HSE06 on r2SCAN geometries predicts that an O atom (bonded to 2 In and 2 Ga; 2.53 Å from the defect) at an O vacancy holding one H (charge -1; as H on metal; the missing O was bonded to 1 In, 1 Ga and 2 Zn; nearest metals Zn at 1.7 Å, Zn at 1.8 Å, Ga at 1.8 Å, In at 2.6 Å and Zn at 3.3 Å) in amorphous InGaZnO4 (cooled at 270 K/ps) (remark: such values missed their lab check; a learned potential made the glass; it may ionize in a larger cell; metals trap two of the electrons, and in HSE06 such forms are almost never as stable as charge +1) has a ¹⁷O C_Q of 2.38 MHz.